Calculated properties

Calculations on the reaction RhCp(CO)2* + O* → RhCp(CO)* + CO2* on Rh(111) precovered with 5.1 O per nm² (surface cell area 1.57 nm²) with harmonic transition-state theory on RPBE//rev-vdW-DF2 (remark: the barrier may be too high, as the path starts above the reactants' lowest state; may be too fast, as any rise to the separated fragments isn't counted) yield a log₁₀(k_1/s⁻¹), forward step, per site with θ = 1 for each adsorbed reactant, T = 200 °C of -2.2, a log₁₀(k_1/s⁻¹), forward step, per site with θ = 1 for each adsorbed reactant, T = 300 °C of 0.5 and a log₁₀(k_1/s⁻¹), forward step, per site with θ = 1 for each adsorbed reactant, T = 400 °C of 2.4.
Calculations on the reaction Ru(C6H6)(chd)* → Ru(cyclo[CCHCHCHCHCH])(chd)* + H* on Ru(0001) (chd: 1,3-cyclohexadiene) with harmonic transition-state theory on RPBE//rev-vdW-DF2 (remark: the reactant is unbound in this method, so this means little) yield a log10 of the forward rate constant in s⁻¹ at 200 °C of 8.4, a log10 of the forward rate constant in s⁻¹ at 300 °C of 9.2 and a log10 of the forward rate constant in s⁻¹ at 400 °C of 9.8.
With harmonic transition-state theory on RPBE//rev-vdW-DF2, we obtain for the loss of one F atom from adsorbed Al(CH3)F2 to the Mo(111) surface, leaving Al(CH3)F* and F* a log10 of the forward rate constant in s⁻¹ at 200 °C of 5.5, a log10 of the forward rate constant in s⁻¹ at 300 °C of 6.8, a log10 of the forward rate constant in s⁻¹ at 400 °C of 7.8, a log10(k_rev/s⁻¹) at 300 °C, per site at unit coverages of 9.8 and a log10 of the reactive sticking coefficient at 300 °C of 0.0.
With harmonic transition-state theory on optB88-vdW//rev-vdW-DF2, we obtain for the splitting of surface-bound CH2NH into surface-bound CHNH and one hydrogen adatom on the silicon/titanium-terminated (131) face of C54 TiSi2 (a-axis shortest, c-axis longest) (remark: the same calculation in rev-vdW-DF2 missed its lab check on barriers) a log10 of the forward rate constant in s⁻¹ at 200 °C of 7.7, a log10 of the forward rate constant in s⁻¹ at 300 °C of 8.7, a log10 of the forward rate constant in s⁻¹ at 400 °C of 9.4, a log10(k_rev/s⁻¹) at 300 °C, per site at unit coverages of 9.0 and a log10 of the reactive sticking coefficient at 300 °C of 0.0.
With harmonic transition-state theory on r²SCAN+rVV10//rev-vdW-DF2, we obtain for the reaction TaCp(CO)4* + H* → Ta(CO)4* + CpH* on Al-terminated Al3Ta(110) (remark: the same calculation in rev-vdW-DF2 missed its lab check on barriers; the surface itself rearranges; only an estimate, as no saddle converged) a log₁₀(k_1/s⁻¹), forward step, per site with θ = 1 for each adsorbed reactant, T = 200 °C of -8.1, a log₁₀(k_1/s⁻¹), forward step, per site with θ = 1 for each adsorbed reactant, T = 300 °C of -4.3, a log₁₀(k_1/s⁻¹), forward step, per site with θ = 1 for each adsorbed reactant, T = 400 °C of -1.5 and a log10(k_rev/s⁻¹) at 300 °C, per site at unit coverages of -11.5.
Calculations on the reaction Ir(Me-amd)* + O* → Ir* + CH3NC(CH3)(O)NCH3* on Ir(111) (Me-amd: N,N'-dimethylacetamidinate) with harmonic transition-state theory on RPBE//rev-vdW-DF2 (remark: the saddle is only one stage's, and another may be higher; DFT didn't follow the whole path) yield a log₁₀(k_1/s⁻¹), forward step, per site with θ = 1 for each adsorbed reactant, T = 200 °C of -14.5, a log₁₀(k_1/s⁻¹), forward step, per site with θ = 1 for each adsorbed reactant, T = 300 °C of -10.2, a log₁₀(k_1/s⁻¹), forward step, per site with θ = 1 for each adsorbed reactant, T = 400 °C of -7.1 and a log10(k_rev/s⁻¹) at 300 °C, per site at unit coverages of 7.5.
With harmonic transition-state theory on optB88-vdW//rev-vdW-DF2, we obtain for the reaction CH3CH2CH3* → CH3CH2CH2* + H* on W(110) (remark: the same calculation in rev-vdW-DF2 missed its lab check on barriers) a log10 of the forward rate constant in s⁻¹ at 200 °C of 5.4, a log10 of the forward rate constant in s⁻¹ at 300 °C of 6.5, a log10 of the forward rate constant in s⁻¹ at 400 °C of 7.4, a log10(k_rev/s⁻¹) at 300 °C, per site at unit coverages of 2.0 and a log10 of the reactive sticking coefficient at 300 °C of -5.0.
Calculations on CH2NH2* → CH2* + NH2* on Al-terminated θ-CuAl2(001) with harmonic transition-state theory on r²SCAN+rVV10//rev-vdW-DF2 (remark: the same calculation in rev-vdW-DF2 missed its lab check on barriers) yield a log10 of the forward rate constant in s⁻¹ at 200 °C of 2.1, a log10 of the forward rate constant in s⁻¹ at 300 °C of 4.2, a log10 of the forward rate constant in s⁻¹ at 400 °C of 5.7 and a log10(k_rev/s⁻¹) at 300 °C, per site at unit coverages of -11.8.
Calculations on the reaction Ti(HBr)NBr2* → TiNBr2* + HBr* on N/Ti-terminated TiN(100) with harmonic transition-state theory on optB88-vdW//rev-vdW-DF2 (remark: the same calculation in rev-vdW-DF2 missed its lab check on barriers; a bond is so stretched that an adsorbate may be little more than its pieces; freeing the products takes more than this barrier; a reactant or product has no intact minimum) yield a log10 of the forward rate constant in s⁻¹ at 200 °C of 12.1, a log10 of the forward rate constant in s⁻¹ at 300 °C of 12.1 and a log10 of the forward rate constant in s⁻¹ at 400 °C of 12.2.
Calculations on the elementary step *COH → *CO + *H on the Ni/Si-terminated (010) facet of NiSi in the cell setting with b < a < c with harmonic transition-state theory on RPBE//rev-vdW-DF2 yield a log10 of the forward rate constant in s⁻¹ at 200 °C of 7.5, a log10 of the forward rate constant in s⁻¹ at 300 °C of 8.4, a log10 of the forward rate constant in s⁻¹ at 400 °C of 9.0 and a log10(k_rev/s⁻¹) at 300 °C, per site at unit coverages of -0.5.
Calculations on the reaction cyclo[CH(SiCl3)CHCHCHCH]* → (Cp)* + SiCl3* on Si-terminated Mo3Si(110) with harmonic transition-state theory on r²SCAN+rVV10//rev-vdW-DF2 (remark: the same calculation in rev-vdW-DF2 missed its lab check on barriers) yield a log10 of the forward rate constant in s⁻¹ at 200 °C of 6.7, a log10 of the forward rate constant in s⁻¹ at 300 °C of 7.8, a log10 of the forward rate constant in s⁻¹ at 400 °C of 8.6, a log10(k_rev/s⁻¹) at 300 °C, per site at unit coverages of -2.5 and a log10 of the reactive sticking coefficient at 300 °C of -3.7.
With harmonic transition-state theory on RPBE//rev-vdW-DF2, we obtain for CHCCHC(a) → CCHC(a) + CH(a) on the nickel (111) surface a log10 of the forward rate constant in s⁻¹ at 200 °C of -0.4, a log10 of the forward rate constant in s⁻¹ at 300 °C of 1.9, a log10 of the forward rate constant in s⁻¹ at 400 °C of 3.6 and a log10(k_rev/s⁻¹) at 300 °C, per site at unit coverages of 5.5.
Calculations on the loss of one N atom from adsorbed CH3N to the Co/Si-terminated CoSi(100) surface, leaving CH3* and N* with harmonic transition-state theory on rev-vdW-DF2 (remark: this method missed its lab check on barriers) yield a log10 of the forward rate constant in s⁻¹ at 200 °C of -2.9, a log10 of the forward rate constant in s⁻¹ at 300 °C of -0.1, a log10 of the forward rate constant in s⁻¹ at 400 °C of 1.9 and a log10(k_rev/s⁻¹) at 300 °C, per site at unit coverages of 2.3.
With harmonic transition-state theory on RPBE//rev-vdW-DF2, we obtain for the loss of one H atom from adsorbed N(CH3)2 to the Cu(111) surface, leaving CH3NCH2* and H* a log10 of the forward rate constant in s⁻¹ at 200 °C of 4.4, a log10 of the forward rate constant in s⁻¹ at 300 °C of 6.0, a log10 of the forward rate constant in s⁻¹ at 400 °C of 7.2 and a log10(k_rev/s⁻¹) at 300 °C, per site at unit coverages of 4.5.
With harmonic transition-state theory on rev-vdW-DF2, we obtain for the decomposition of CHCHCCH* to CHCCH* + CH* on the Si-terminated (10-11) facet of hexagonal-phase MoSi2 (remark: this method missed its lab check on barriers) a log10 of the forward rate constant in s⁻¹ at 200 °C of -2.5, a log10 of the forward rate constant in s⁻¹ at 300 °C of 0.3, a log10 of the forward rate constant in s⁻¹ at 400 °C of 2.3 and a log10(k_rev/s⁻¹) at 300 °C, per site at unit coverages of 0.0.
Calculations on the elementary step MoO(OH)(ads) + H(ads) → MoO(ads) + H2O(ads) on the Si-terminated (110) surface of Mo5Si3 with harmonic transition-state theory on optB88-vdW//rev-vdW-DF2 (remark: the same calculation in rev-vdW-DF2 missed its lab check on barriers; the saddle is only one stage's, and another may be higher; a lower path, on which other bonds change too, may exist; DFT didn't follow the whole path) yield a log₁₀(k_1/s⁻¹), forward step, per site with θ = 1 for each adsorbed reactant, T = 200 °C of -7.3, a log₁₀(k_1/s⁻¹), forward step, per site with θ = 1 for each adsorbed reactant, T = 300 °C of -3.8, a log₁₀(k_1/s⁻¹), forward step, per site with θ = 1 for each adsorbed reactant, T = 400 °C of -1.4 and a log10(k_rev/s⁻¹) at 300 °C, per site at unit coverages of 7.9.
Calculations on the reaction SiH3OC(CH3)(CHC(CH3)(O))* → SiH2OC(CH3)(CHC(CH3)(O))* + H* on Si-terminated CoSi2(111) with harmonic transition-state theory on RPBE//rev-vdW-DF2 (remark: a lower, chelated state may have been missed; the saddle is mainly another motion than the bond's breaking; the reactant is unbound in this method, so this means little) yield a log10 of the forward rate constant in s⁻¹ at 200 °C of 8.5, a log10 of the forward rate constant in s⁻¹ at 300 °C of 9.1 and a log10 of the forward rate constant in s⁻¹ at 400 °C of 9.5.
Calculations on AlH(CH3)Cl* → AlHCl* + CH3* on Al/Ni-terminated NiAl(110) with harmonic transition-state theory on RPBE//rev-vdW-DF2 yield a log10 of the forward rate constant in s⁻¹ at 200 °C of 3.2, a log10 of the forward rate constant in s⁻¹ at 300 °C of 4.8, a log10 of the forward rate constant in s⁻¹ at 400 °C of 5.8, a log10(k_rev/s⁻¹) at 300 °C, per site at unit coverages of 11.5 and a log10 of the reactive sticking coefficient at 300 °C of -2.6.
With harmonic transition-state theory on rev-vdW-DF2, we obtain for the reaction cyclo[CH(SiH)CHCHCHCH]* → (Cp)* + SiH* on Si-terminated NbSi2(10-12) (remark: this method missed its lab check on barriers) a log10 of the forward rate constant in s⁻¹ at 200 °C of 8.8, a log10 of the forward rate constant in s⁻¹ at 300 °C of 9.8, a log10 of the forward rate constant in s⁻¹ at 400 °C of 10.5 and a log10(k_rev/s⁻¹) at 300 °C, per site at unit coverages of 7.5.